DFT results

Task: estimate the r2SCAN+rVV10 result for the etch step (*NH)2(*O)SiF + H2O(g) → (*NH)2SiF(OH) + *OH (H2O breaking the Si-O back bond; NH in place of two of the site's O neighbours) on (101) surface of α-cristobalite SiO2 with a single-silanol density of 4.9 nm⁻² (1.63 nm² surface cell).
Answer: ZPE correction to the activation energy from the adsorbed state -0.08 eV, ZPE correction to the transition-state energy relative to the separated reactants 0.02 eV, ZPE correction to E_ads (before reaction) 0.1 eV and ΔE_ZPE for forming the product from the separated reactants 0.10 eV

Task: estimate the r2SCAN+rVV10 result for the etch step (*Si)2(*SiH)SiH + CF2(g) → (*Si)(*SiH)SiH-CF2-*Si (CF2 inserting into the Si-Si back bond) on H-terminated Si(100)-(2×1), one H per dimer atom (1.18 nm² surface cell).
Answer: zero-point correction to the activation barrier from the adsorbed state 0.03 eV, zero-point energy correction to the transition-state energy, relative to the separated reactants 0.06 eV, zero-point energy correction to the pre-reaction adsorption energy 0.03 eV and reaction ZPE change, ΔZPE_rxn (product minus separated reactants) 0.10 eV